DFT results

Calculations on Sr2N2Cl in C2/c with MACE-MPA-0 (machine-learned potential) yield a wavenumber of the lowest-lying optical phonon at the Brillouin zone centre (negative if imaginary) of 72.93 cm-1.